A slab cut parallel to the (110) plane of Al1 B1 Be1 (roughly 9 Å in thickness, outermost Al sites occupied by Tl) was studied in PBE, where its work function equals 4.43 eV.